First-principles data

We ran DFT-r2SCAN on an O atom (bonded to 3 In; to 3 In and 1 Ga without the defect; 2.68 Å from the defect) at an O vacancy (charge +2; the missing O was bonded to 4 In; nearest metals In at 2.2 Å, In at 2.6 Å, In at 2.7 Å, In at 3.1 Å and In at 3.6 Å) in amorphous 3:1:1 indium-gallium-zinc oxide (remark: not checked against measurements; a learned potential made the glass; without the cell's charged background, about 0.2 eV higher per unit of positive charge; with the core hole its sign may differ) and found that its O 1s binding energy shift in the initial-state approximation, relative to the O mean in the pristine film is 0.19 eV and its change in the atom's initial-state O 1s binding energy on introducing the defect is 0.04 eV.
When interstitial manganese diffusion in vanadium aluminum carbide (V$_{2}$AlC) (space group P6$_{3}$/mmc) is calculated with PBEsol on r²SCAN geometries, the local magnetic moment on Mn in the transition state is 1.81 μ_B.
We ran harmonic transition-state theory on optB88-vdW//rev-vdW-DF2 on the reaction Ru(C6H6)(tmm)* → Ru(tmm)* + C6H6* on Ru(0001) precovered with 10.1 H per nm² (1.59 nm² cell, tmm: trimethylenemethane) (remark: the same calculation in rev-vdW-DF2 missed its lab check on clean surfaces' barriers; the search may have missed a lower arrangement of the layer; DFT didn't follow the whole path; may be too fast, as any rise to the separated fragments isn't counted) and found that its log10 of the rate constant of the forward reaction in s⁻¹ at 200 °C is 2.5, its log10 of the rate constant of the forward reaction in s⁻¹ at 300 °C is 4.3 and its log10 of the rate constant of the forward reaction in s⁻¹ at 400 °C is 5.5.
When an N atom (bonded to 1 Ge at 1.90 Å and 3 Ga at 1.98 to 2.00 Å; bonded to the added Ge; 1.5 Å into the GaN from the interface at the Ga face (0001) of GaN) at a Ga dangling bond (backed by three N) with Ge in place of the Ga (charge +1; spin moment 1 μB; 0.9 Å into the GaN from the interface at the Ga face (0001) of GaN) in a stack of Al$_{2}$SiO$_{5}$ on (0001)-oriented GaN is calculated with PBEsol ΔSCF on HSE06 geometries (remark: atoms' shifts narrowly missed their lab check; one small model of the interface; the mean of any spin-split line), the N 1s core-level shift relative to the same atom in the defect-free structure is 0.83 eV.
We ran r²SCAN+rVV10 on an S vacancy near the interface of amorphous SiO2 on monolayer MoS2 (1.5 Å into the monolayer MoS2 from interface 2, total charge +1, reaction: H in the S vacancy → the vacancy + H on a nearby anion) (remark: one path at one site in one model; may include a change elsewhere in the stack; not checked against measurements) and found that its energy barrier from the initial state to the transition state is 1.67 eV, its activation energy for the reverse reaction, E$_{a}$,r is 0.99 eV and its total-energy change from initial to final state is 0.68 eV.
We ran B3LYP-D4/C-PCM on the second transition state in the aqueous cleavage of the Sc-O bond of Sc(OH)2(H2O)-OSc(OH)2(H2O) (a cluster model of Sc2O3) by HF (3 further explicit waters, etchant at 1 mol/L, a path on which the metal first binds the new group; at this point: Sc-O breaks) and found that its d(Sc–O) for the bond to the leaving group is 3.101 Å and its imaginary-mode frequency ν$_{i}$ (magnitude) is 81 cm-1.
When a surface N atom (bonded to 2 Si, and to Si of the adsorbate; 0.2 Å below the adsorbate-free surface's top heavy atom; N-Si 1.76 Å, N-adsorbate Si 1.70 Å) beside reacted Si2H6 (split into SiH2 (on N and Si), H (on Si) and SiH3 (on N and Si)) on bare β-Si3N4(0001) (coverage 0.67 per nm²) is calculated with r²SCAN on r²SCAN+rVV10 geometries (remark: the surface is metastable, as it has a lower form; other products may be lower), the ground-state Bader charge of N is -2.30 e and the net Bader charge of the core-ionized nitrogen atom, core-hole charge included is -1.73 e.
When a Cl atom (bonded to Al, and to Hf of the surface) of intact adsorbed AlMeCl2 on hydroxylated monoclinic HfO2(-111), with 2.3 terminal OH and 2.3 bridging OH per nm² (coverage 0.76 per nm²) is calculated with r²SCAN+rVV10 (remark: a bond of the surface opens), the Cl-Al bond distance is 2.34 Å, the adsorbate–surface Cl–Hf bond length is 2.58 Å and the height h above the top non-H atom of the adsorbate-free slab is 1.0 Å.
We ran DFT-PBEsol on antipolar orthorhombic (Pbca) HfO2 with Y on 6.25% of the cation sites and Nb on 6.25% of the cation sites (clamped to the polar phase's (001) plane at 0% biaxial strain, in its own lowest orientation, one quasi-random Hf28Y2Nb2O64 cell) (remark: not checked against measurements) and found that its pseudocubic lattice parameter, shortest axis is 5.006 Å, its middle pseudocubic lattice parameter is 5.029 Å and its longest cell edge in the pseudocubic setting is 5.236 Å.
We ran DFT-HSE06 on the tin-manganese pair (Sn$_\text{Ga}$–Mn$_\text{Ga}$) in wurtzite GaN (charge 0, spin 5/2, about C1 symmetry, nucleus: Ga with 4 N at 1.90 to 1.96 Å, 3.17 Å from the atom with the most spin, mean of 2 alike) (remark: the isotropic part lacks core polarization) and found that its ⁶⁹Ga isotropic hyperfine coupling is 9.01 MHz and its ⁶⁹Ga anisotropic hyperfine parameter b (A∥ = a + 2b) is 0.62 MHz.
We ran DFT-HSE06 on V_O near the SiO$_{2}$/relaxed Si$_{0.25}$Ge$_{0.75}$(001) interface (1.5 Å into the amorphous SiO2 from interface 1, at a site bonded to 2 Si) (remark: one site in one model; shallow levels aren't counted) and found that its equilibrium defect charge state across the full band gap of Si$_{0.25}$Ge$_{0.75}$ is 0.00 e.
When an ordered monolayer of the thiol C11H25NS (R-SH → RS* + ½ H2, R = 11-aminoundecyl) on bare Ta(110) (3.72 molecules per nm², 2 per cell) is calculated with r²SCAN+rVV10 on rev-vdW-DF2 geometries (remark: this kind of calculation missed its lab check; such changes were mostly too negative), the overlayer-induced change in work function ΔW is -2.71 eV.
We ran r²SCAN+rVV10 on Re_3/SiO$_{2}$(101) (α-cristobalite, 2.4 OSiMe3 nm⁻², 2.4 OH nm⁻²) (remark: this method missed its lab check; reactions weren't searched for, so a lower one may exist) and found that its relative energy of the surface-bond-cleaving geometry versus the lowest-lying intact geometry is -3.20 eV.
When a Ga atom (with a share of the trapped electrons; neighbours O at 1.89, 1.91 and 1.92 Å; nearest metal Zn at 2.45 Å; 3.36 Å from the defect) at interstitial H (charge -1; as a hydroxyl; nearest metals Zn at 2.5 Å, Zn at 2.6 Å, Ga at 2.7 Å, In at 2.9 Å and Zn at 3.0 Å) in amorphous 1:1:2 indium-gallium-zinc oxide is calculated with DFT-r2SCAN (remark: not checked against measurements; a learned potential made the glass; metals trap two of the electrons, and in HSE06 such forms are almost never as stable as charge +1; includes a lasting rearrangement of the glass; without the cell's charged background, about 0.2 eV higher per unit of positive charge; with the core hole its sign may differ), the Ga 1s binding energy shift in the initial-state approximation, relative to the Ga mean in the pristine film is -0.03 eV and the change in the atom's initial-state Ga 1s binding energy on introducing the defect is 0.14 eV.
We ran DD-r²SCAN on substitutional sulfur on the oxygen site in ordered Hf$_{0.5}$Zr$_{0.5}$O$_{2}$ (space group Pc) (on the O site with 2 Hf + 1 Zr neighbours at a mean 2.11 Å, net spin 1 μB at charge +3 and 0 μB at charge +2, in a metastable form at charge +3) (remark: one charge is never the lowest (negative U); such values missed their lab check) and found that its vertical emission energy for radiative capture of an electron by the defect in charge state +3 is 4.15 eV.
We ran r²SCAN with HSE06 band edges on substitutional tantalum on the carbon site in Si$_{2}$CN$_{4}$ (space group Aea2) (remark: spin-orbit coupling matters here, and is left out; less sure for a partly filled d or f shell; the host's gap may be too narrow; this method missed its lab check) and found that its ε(+1/+2) − E$_{v}$ is 0.80 eV and its E$_{c}$ − ε(+1/+2) is 4.97 eV.